Computed values

r2SCAN gives La6AuN in R-3 an electron occupation of the 5d subshell per lanthanum atom of 2.0, a centroid of the occupied La 5d PDOS (EF = 0) of -1.25 eV, an electron occupation of the 4f subshell per lanthanum atom of 0.1, a centroid of the occupied La 4f PDOS (EF = 0) of -1.48 eV, an electron occupation of the 5d subshell per gold atom of 9.4 and a centroid of the occupied Au 5d PDOS (EF = 0) of -5.30 eV.